r2SCAN+rVV10 gives a wurtzite-phase Al0.67Sc0.33N(0001) layer between two molybdenum (110) contacts held at the same potential (8 cation planes thick, ordered alloy with zigzag chains of the rarer cation, bcc Mo strained to fit the film, single domain, with Ti in place of the metal of the electrode's first plane at its top interface, polarized away from the top interface, planes counted from the interface that the polarization points away from) (remark: not checked against measurements) a N(E_F) in cation plane 1 of 0.075 per eV per cation, a N(E_F) in cation plane 2 of 0.0093 per eV per cation, a N(E_F) in cation plane 3 of 0.0013 per eV per cation, a N(E_F) in cation plane 4 of 0.00018 per eV per cation, a N(E_F) in cation plane 5 of 0.00028 per eV per cation and a N(E_F) in cation plane 6 of 0.0013 per eV per cation. r2SCAN+rVV10 gives a ferroelectric Pca2_1 Hf0.5Zr0.5O2(001) film sandwiched between Ti-terminated TiN(111) electrodes under short-circuit conditions (8 cation planes thick, ordered alloy, rock-salt TiN strained to fit the film, abrupt single-domain model, polarization counted from cubic fluorite, polarized from bottom to top, with one added H atom between cation planes 4 and 5 from the bottom, one per 79 Å², neutral cell, planes counted from the interface that the polarization points away from) (remark: not checked against measurements; the film became distorted at an interface) a N(E_F) in cation plane 1 of 0.24 per eV per cation, a N(E_F) in cation plane 2 of 0.018 per eV per cation, a N(E_F) in cation plane 3 of 0.0038 per eV per cation, a N(E_F) in cation plane 4 of 0.0034 per eV per cation, a N(E_F) in cation plane 5 of 0.012 per eV per cation and a N(E_F) in cation plane 6 of 0.069 per eV per cation. r2SCAN+rVV10 predicts that a wurtzite ZnO(0001) thin film sandwiched between CoAl(110) electrodes under short-circuit conditions (8 cation planes thick, CsCl-type CoAl strained to fit the film, single domain, planes counted from the interface that the polarization points away from) (remark: not checked against measurements; an interface reacted) has a N(E_F) in cation plane 1 of 0.033 per eV per cation, a N(E_F) in cation plane 2 of 0.0099 per eV per cation, a N(E_F) in cation plane 3 of 0.0081 per eV per cation, a N(E_F) in cation plane 4 of 0.0052 per eV per cation, a N(E_F) in cation plane 5 of 0.0027 per eV per cation and a N(E_F) in cation plane 6 of 0.0020 per eV per cation. r2SCAN+rVV10 gives a ferroelectric Pca2_1 Hf0.5Zr0.5O2(001) film sandwiched between O-terminated RuO2(100) electrodes under short-circuit conditions (10 cation planes thick, ordered alloy, rutile RuO2 strained to fit the film, abrupt single-domain model, polarization counted from cubic fluorite, planes counted from the interface that the polarization points away from) (remark: not checked against measurements) a N(E_F) in cation plane 1 of 0.056 per eV per cation, a N(E_F) in cation plane 2 of 0.0034 per eV per cation, a N(E_F) in cation plane 3 of 0.00042 per eV per cation, a N(E_F) in cation plane 4 of 2.9e-05 per eV per cation, a N(E_F) in cation plane 5 of 2.5e-06 per eV per cation and a N(E_F) in cation plane 6 of 1.1e-06 per eV per cation. r2SCAN+rVV10 predicts that a RuAl/Hf0.5Zr0.5O2/RuAl capacitor (polar Pca2_1 (001) film, (110) electrodes, short-circuited) (8 cation planes thick, ordered alloy, CsCl-type RuAl strained to fit the film, abrupt single-domain model, polarization counted from cubic fluorite, with 1/2 H added for each outermost cation at its top interface, polarized away from the top interface, planes counted from the interface that the polarization points away from) (remark: not checked against measurements) has a N(E_F) in cation plane 1 of 0.042 per eV per cation, a N(E_F) in cation plane 2 of 0.0022 per eV per cation, a N(E_F) in cation plane 3 of 0.00016 per eV per cation, a N(E_F) in cation plane 4 of 1.5e-05 per eV per cation, a N(E_F) in cation plane 5 of 4.7e-05 per eV per cation and a N(E_F) in cation plane 6 of 0.00053 per eV per cation. r2SCAN+rVV10 gives a P4mm KNbO3(001) slab between two NbO2-terminated SrNbO3(001) electrodes held at the same potential (17 cation planes thick, ending in KO, cubic perovskite SrNbO3 strained to fit the film, started as one domain, polarity named as it started, planes counted from the interface that the polarization points away from) (remark: not checked against measurements; the film split into two opposed domains, so its polarization and field are only means) a N(E_F) in cation plane 1 of 0.0033 per eV per cation, a N(E_F) in cation plane 2 of 0.45 per eV per cation, a N(E_F) in cation plane 3 of 0.0052 per eV per cation, a N(E_F) in cation plane 4 of 0.33 per eV per cation, a N(E_F) in cation plane 5 of 0.0050 per eV per cation and a N(E_F) in cation plane 6 of 0.42 per eV per cation. r2SCAN+rVV10 gives a wurtzite ZnO(0001) thin film sandwiched between RuAl(110) electrodes under short-circuit conditions (8 cation monolayers, CsCl-structured RuAl epitaxially strained to the film, atomically sharp interfaces, single domain, layers counted from the interface P points away from) (remark: not checked against measurements; the electrode is strained by up to 6.2%; an electrode reconstructed) a N(E_F) in cation plane 1 of 0.030 per eV per cation, a N(E_F) in cation plane 2 of 0.0038 per eV per cation, a N(E_F) in cation plane 3 of 0.0019 per eV per cation, a N(E_F) in cation plane 4 of 0.0013 per eV per cation, a N(E_F) in cation plane 5 of 0.00085 per eV per cation and a N(E_F) in cation plane 6 of 0.0017 per eV per cation. r2SCAN+rVV10 predicts that a tetragonal BaTiO3(001) thin film (space group P4mm) with vanadium (001) top and bottom electrodes shorted together (17 cation planes thick, ending in BaO, bcc V strained to fit the film, started as one domain, polarity named as it started, planes counted from the interface that the polarization points away from) (remark: not checked against measurements; the electrode is strained by up to 5.9%; the film split into two opposed domains, so its polarization and field are only means) has a N(E_F) in cation plane 1 of 0.033 per eV per cation, a N(E_F) in cation plane 2 of 0.57 per eV per cation, a N(E_F) in cation plane 3 of 0.0070 per eV per cation, a N(E_F) in cation plane 4 of 0.58 per eV per cation, a N(E_F) in cation plane 5 of 0.0076 per eV per cation and a N(E_F) in cation plane 6 of 0.63 per eV per cation. r2SCAN+rVV10 gives a shorted capacitor of tetragonal (P4mm) PbZr0.5Ti0.5O3 (001) between Pd(001) electrodes (17 cation planes thick, ending in PbO, ordered alloy, fcc Pd strained to fit the film, single domain, planes counted from the interface that the polarization points away from) (remark: not checked against measurements; an interface reacted) a N(E_F) in cation plane 1 of 0.059 per eV per cation, a N(E_F) in cation plane 2 of 0.015 per eV per cation, a N(E_F) in cation plane 3 of 0.0014 per eV per cation, a N(E_F) in cation plane 4 of 0.00057 per eV per cation, a N(E_F) in cation plane 5 of 5.6e-05 per eV per cation and a N(E_F) in cation plane 6 of 3e-05 per eV per cation. r2SCAN+rVV10 gives a short-circuited RhAl/PbZr0.5Ti0.5O3/RhAl (001) heterostructure with Rh-terminated RhAl and with PbZr0.5Ti0.5O3 in the tetragonal P4mm phase (16 cation planes thick, ending in (Zr,Ti)O2 below and PbO above, ordered alloy, CsCl-type RhAl strained to fit the film, abrupt single-domain model, polarized toward the top interface, planes counted from the interface that the polarization points away from) (remark: not checked against measurements; the electrode is strained by up to 5.2%) a N(E_F) in cation plane 1 of 0.031 per eV per cation, a N(E_F) in cation plane 2 of 0.0048 per eV per cation, a N(E_F) in cation plane 3 of 0.0014 per eV per cation, a N(E_F) in cation plane 4 of 0.00012 per eV per cation, a N(E_F) in cation plane 5 of 3.5e-05 per eV per cation and a N(E_F) in cation plane 6 of 3.6e-06 per eV per cation.